Simulation summary

| formula | symmetry | case | theory | remark | heat of formation [eV/atom] | experiment |
|---|---|---|---|---|---|---|
| Mo2SeTe3 | Pmn21 | sheet, 1 layer | vdW-DF-cx | doubtful: it includes the strain energy of another functional's geometry | -0.3 | - |
| ZrHfSe$_2$Te$_2$ | P2/m, No. 10 | - | LDA+SOC | doubtful: it includes the strain energy of another functional's geometry | -1.1 | - |
| GeO2 | P63/mmc | - | GGA-PBE | - | -1.5 | GeO2 (phase not stated): formation enthalpy -131.7 kcal/mol (298 K) |
| Ta$_3$NbO$_8$ | C2/m, No. 12 | - | LAK | doubtful: it includes the strain energy of another functional's geometry | -2.9 | - |